First-principles data

Formula  Symmetry  Case  Functional  Remark  E_form [eV per atom]
trigonal silver fulminate (AgCNO)  R-3, #148  -  SCAN+rVV10  doubtful: it includes the strain energy of another functional's geometry  0.35
hexagonal Al3Ti2Zn  P63/mmc, #194  -  r²SCAN+rVV10  -  -0.40
orthorhombic Pt3Ta4Ti  Cmmm, #65  -  MACE-MPA-0 (machine-learned potential)  doubtful: it relaxed to a cell whose proportions differ from the given one's by over 8%  -0.52
tetragonal IrNi2Rh  I-4m2, #119  -  SevenNet-0 (machine-learned potential)  -  0.01
monoclinic AlCl6Co  C2, #5  two-dimensional (2D) nanosheet, 1 layer  rVV10  -  -1.23
monoclinic C5Ge3  Cm, #8  -  TPSS  -  0.71
tetragonal IOPu  P4/nmm, #129  -  rev-vdW-DF2  -  -2.67
triclinic ordered Hf0.5Zr0.5TaW2C4  P-1, #2  -  BEEF-vdW  doubtful: it includes the strain energy of another functional's geometry  -0.35
HfZrN  P3m1  -  PET-OMat-S (machine-learned potential)  -  -1.27
orthorhombic PPd2  Cmc21, #36  -  SCAN+rVV10  doubtful: it includes the strain energy of another functional's geometry  -0.46
rhombohedral Cu2LaNi  R3m, #160  -  LDA  doubtful: it includes the strain energy of another functional's geometry  -0.13
CdZnO2  Cmc21  -  r²SCAN+D3(BJ)  -  -1.39
TiTaMo3  Fmm2  -  PBEsol  -  -0.08
tetragonal Bi4SY5  I4/m, #87  -  r²SCAN+SOC  doubtful: it includes the strain energy of another functional's geometry  -1.30
Sr3PdAl3Ge2  P-62m  -  PBEsol  -  -0.55
trigonal F7In3Se  P3m1, #156  -  rVV10  -  -2.15